Computed values

[optB88-vdW//r²SCAN+rVV10] clean CoSi2(111) terminated by a Si-Co-Si trilayer, MoCl5 adsorbed on a full inhibitor layer of aniline (bound by aniline → C6H6N* + H*; 3.6 per nm²), less one molecule per cell,, cell footprint 1.10 nm² (remark: not checked against measurements; includes a rearrangement of the surface): adsorption energy for molecular (undissociated) adsorption, negative if favourable = -2.04 eV
[transition-state theory on ωB97M-V//r²SCAN+rVV10] amorphous HfO2 with 6.7 OH per nm², H2O adsorbed on a full inhibitor layer of pivalic acid (bound by tBuCOOH + OH* → C5H9O2* + H2O; 3.3 per nm²), 1.19 nm² cell, gas at 10 Pa (remark: r2SCAN+rVV10 missed its lab check on layers' densities and losses; includes a rearrangement of the surface; one patch of a glass that a learned potential made): log10 θ_mol,eq (fractional, non-reactive) at 250 °C = -3.9